Calculations on Rb2CrVF10 (space group Pmc21) with PBE+U yield a V/N of 17.0 Å3/atom.
Calculations on orthorhombic Cs2Ba2Cl3Br3 (space group Pmm2, no. 25) with PET-MAD-S 1.6+D3(BJ) (machine-learned potential) yield a formation energy per atom of -2.55 eV per atom.